Relaxed structures from a DFT study of an ordered monolayer of the amine C6H7N (R-NH2 → RNH2*, R = phenyl) on bare tetragonal W2N(001), of the β-Mo2N type; 3.64 molecules per nm², 2 per cell

They can include metastable forms, forms that only their symmetry keeps from distorting, and reference structures, such as a clean host or a free molecule. Many lattices were held, and may come from another functional. Learned potentials proposed many of the starting structures, and made any amorphous part.

A slab (12 C, 14 H, 14 N and 24 W atoms), relaxed in rev-vdW-DF2 with the first 18 atoms held:
64
Lattice="-3.0256 9.0769 0 -6.0513 0 0 0 0 30" pbc="T T F"
W -3.026 0 1
W -6.051 3.026 1
W -3.026 6.051 1
N -1.513 1.513 1.143
N -4.538 4.538 1.143
N -7.564 7.564 1.143
W 0 0 1.286
W -3.026 3.026 1.286
W -6.051 6.051 1.286
W -4.538 1.513 2.96
W -1.513 4.538 2.96
W -4.538 7.564 2.96
N -3.026 0 3.103
N -6.051 3.026 3.103
N -3.026 6.051 3.103
W -1.513 1.513 3.246
W -4.538 4.538 3.246
W -7.564 7.564 3.246
N -4.529 1.509 5.041
W -2.997 3.034 5.147
N -7.543 4.54 5.074
N -4.55 7.568 5.077
W -3.04 9.064 5.133
W -6.07 6.077 5.162
W -3.006 6.038 5.307
W -3.028 0.033 5.359
W -6.068 2.977 5.36
W -1.537 1.505 6.994
W -4.554 4.571 6.977
W -4.563 1.545 7.129
W -7.551 7.52 7.118
W -4.389 7.527 7.127
W -1.626 4.556 7.23
N -6.061 0.073 7.301
N -3.036 2.973 7.323
N -6.028 6.047 7.299
C -2.917 6.802 8.838
C -2.892 5.333 8.948
N -4.216 4.746 9.112
H -3.897 7.305 9.21
C -7.764 7.504 9.35
N -5.056 1.765 9.373
H -5.668 2.597 9.389
H -2.741 0.44 9.48
H -5.715 0.972 9.462
C -1.749 4.621 9.539
H -4.898 5.386 9.556
H -4.135 3.902 9.685
H -7.953 8.52 9.693
H -1.986 3.629 9.944
C -6.87 6.782 10.25
C -2.928 1.036 10.384
C -6.899 5.429 10.354
C -4.107 1.777 10.482
H -6.2 7.371 10.884
H -6.272 4.926 11.099
H -1.094 0.462 11.366
C -2.007 1.064 11.433
C -4.37 2.532 11.63
H -5.314 3.079 11.717
C -2.245 1.847 12.566
C -3.43 2.581 12.663
H -1.515 1.876 13.377
H -3.631 3.188 13.548

A slab (12 C, 14 H, 14 N and 24 W atoms), relaxed in rev-vdW-DF2 with the first 18 atoms held:
64
Lattice="-3.0256 9.0769 0 -6.0513 0 0 0 0 30" pbc="T T F"
W -3.026 0 1
W -6.051 3.026 1
W -3.026 6.051 1
N -1.513 1.513 1.143
N -4.538 4.538 1.143
N -7.564 7.564 1.143
W 0 0 1.286
W -3.026 3.026 1.286
W -6.051 6.051 1.286
W -4.538 1.513 2.96
W -1.513 4.538 2.96
W -4.538 7.564 2.96
N -3.026 0 3.103
N -6.051 3.026 3.103
N -3.026 6.051 3.103
W -1.513 1.513 3.246
W -4.538 4.538 3.246
W -7.564 7.564 3.246
N -4.517 7.554 5.044
W -6.054 0.031 5.085
N -4.544 1.516 5.059
N -1.518 4.537 5.063
W -3.045 3.005 5.174
W -6.051 6.059 5.192
W -2.977 0.013 5.342
W -6.061 3.052 5.387
W -3.035 6.022 5.368
W -4.517 4.532 7.03
W -7.526 7.642 7.033
W -1.584 1.436 7.103
W -4.591 7.484 7.129
W -4.451 1.453 7.17
W -7.533 4.539 7.171
N -3.077 9.061 7.188
N -3.033 3.067 7.353
N -6.069 6.018 7.39
C -3.857 0.148 8.865
H -7.291 8.154 9.063
C -2.404 0.312 9.193
N -4.734 8.087 9.229
C -4.765 1.179 9.414
N -7.287 4.274 9.412
H -5.814 0.908 9.469
H -6.414 3.73 9.457
H -1.999 3.609 9.646
H -3.779 8.203 9.596
H -5.226 7.439 9.87
H -3.235 5.904 9.98
C -2.052 1.255 10.214
C -4.308 2.127 10.38
C -7.251 5.348 10.367
C -2.345 6.121 10.581
H -1.058 1.196 10.663
C -2.978 2.167 10.766
H -5.044 2.756 10.892
H -5.2 4.984 10.938
C -6.086 5.606 11.095
C -8.368 7.152 11.525
H -2.652 2.851 11.556
H -3.212 7.753 11.708
C -6.065 6.647 12.034
C -7.201 7.429 12.244
H -5.157 6.831 12.613
H -7.182 8.246 12.968

A slab (12 C, 14 H, 14 N and 24 W atoms), relaxed in rev-vdW-DF2 with the first 18 atoms held:
64
Lattice="-3.0256 9.0769 0 -6.0513 0 0 0 0 30" pbc="T T F"
W -3.026 0 1
W -6.051 3.026 1
W -3.026 6.051 1
N -1.513 1.513 1.143
N -4.538 4.538 1.143
N -7.564 7.564 1.143
W 0 0 1.286
W -3.026 3.026 1.286
W -6.051 6.051 1.286
W -4.538 1.513 2.96
W -1.513 4.538 2.96
W -4.538 7.564 2.96
N -3.026 0 3.103
N -6.051 3.026 3.103
N -3.026 6.051 3.103
W -1.513 1.513 3.246
W -4.538 4.538 3.246
W -7.564 7.564 3.246
N -4.516 7.555 5.044
W -6.054 0.029 5.085
N -4.542 1.515 5.061
N -1.515 4.538 5.063
W -3.044 3.006 5.173
W -6.05 6.06 5.193
W -2.979 0.011 5.341
W -6.061 3.051 5.386
W -3.034 6.022 5.368
W -4.517 4.533 7.029
W -7.524 7.641 7.034
W -1.582 1.435 7.101
W -4.588 7.483 7.129
W -4.451 1.453 7.171
W -7.533 4.535 7.171
N -3.075 9.06 7.188
N -3.033 3.066 7.354
N -6.069 6.016 7.39
C -3.852 0.151 8.864
H -7.282 8.155 9.06
C -2.397 0.319 9.19
N -4.729 8.091 9.228
C -4.763 1.175 9.418
N -7.286 4.267 9.41
H -5.811 0.901 9.474
H -6.419 3.714 9.453
H -2.003 3.61 9.647
H -3.774 8.208 9.592
H -5.221 7.447 9.874
H -3.216 5.916 9.988
C -2.05 1.257 10.22
C -4.308 2.124 10.384
C -7.235 5.342 10.364
C -2.321 6.125 10.584
H -1.056 1.199 10.669
C -2.978 2.165 10.771
H -5.046 2.75 10.897
H -5.183 4.962 10.921
C -6.063 5.591 11.084
C -8.33 7.157 11.526
H -2.654 2.849 11.563
H -3.166 7.768 11.712
C -6.028 6.633 12.021
C -7.156 7.424 12.239
H -5.115 6.809 12.594
H -7.126 8.242 12.96

A slab (12 C, 14 H, 14 N and 24 W atoms), relaxed in rev-vdW-DF2 with the first 18 atoms held:
64
Lattice="-3.0256 9.0769 0 -6.0513 0 0 0 0 30" pbc="T T F"
W -3.026 0 1
W -6.051 3.026 1
W -3.026 6.051 1
N -1.513 1.513 1.143
N -4.538 4.538 1.143
N -7.564 7.564 1.143
W 0 0 1.286
W -3.026 3.026 1.286
W -6.051 6.051 1.286
W -4.538 1.513 2.96
W -1.513 4.538 2.96
W -4.538 7.564 2.96
N -3.026 0 3.103
N -6.051 3.026 3.103
N -3.026 6.051 3.103
W -1.513 1.513 3.246
W -4.538 4.538 3.246
W -7.564 7.564 3.246
W -9.054 9.063 4.886
N -4.552 1.51 5.103
N -1.52 4.542 5.062
W -6.054 6.051 5.063
W -3.031 3.027 5.205
N -4.522 7.59 5.173
W -6.042 9.056 5.348
W -6.034 3.059 5.361
W -3.03 6.054 5.374
N -6.032 0.03 6.917
W -1.454 1.483 7.011
W -4.576 4.555 6.974
W -7.582 7.619 7.007
W -4.462 1.581 7.187
W -1.563 4.495 7.153
N -6.096 6.03 7.224
W -4.549 7.509 7.293
N -3.037 3.062 7.427
C -4.609 0.458 9.249
C -1.002 1.236 9.161
C -3.418 7.865 9.2
C -8.004 8.083 9.151
C -4.403 8.892 9.233
C -5.587 1.503 9.26
H -3.404 5.798 9.282
H -6.7 3.518 9.398
N -7.144 4.446 9.428
N -4.048 6.59 9.37
H -6.386 5.139 9.469
H -5.353 8.636 9.709
H -3.674 0.693 9.761
H -1.62 1.852 9.83
H -5.289 2.415 9.788
H -3.355 3.106 9.839
H -7.453 7.454 9.87
H -4.625 6.506 10.223
C -1.951 4.557 10.585
C -3.119 3.787 10.659
C -7.693 5.458 11.609
H -6.769 6.043 11.561
H -4.877 3.319 11.819
C -3.974 3.933 11.755
C -2.514 5.618 12.688
C -3.684 4.857 12.763
H -2.274 6.336 13.474
H -4.361 4.974 13.611
